First-principles data

Calculations on an ordered monolayer of the phosphonic acid C12H27O3P (R-PO(OH)2 → RPO3* + H2, R = dodecyl) on clean Ru(0001) single-crystal surface (3.97 molecules per nm², 1 per cell) with r2SCAN+rVV10 on rev-vdW-DF2 geometries (remark: not checked against measurements) yield a reaction energy per molecule (from the uncoated surface and the gas, negative if favourable) of -3.08 eV and a work function of the uncoated surface of 5.17 eV.